- α-cristobalite SiO2(101) with 4.9 single silanols per nm², band of the antisymmetric C-H stretch of CH3 bonded to N (the lower in wavenumber of 2 such; 6 modes per cell) at the reacting site after the step Hf-O-H* + Hf(NMe2)4 → Hf-O-Hf(NMe2)3* + HNMe2 (earlier: HfCl4 binds at O-H and loses Cl as HCl, then H2O replaces the grafted group's Cl with OH, releasing HCl (three times)), 1.6 nm² cell: rev-vdW-DF2 (remark: the product may have lower forms) average length of the stretching bonds 1.110 Å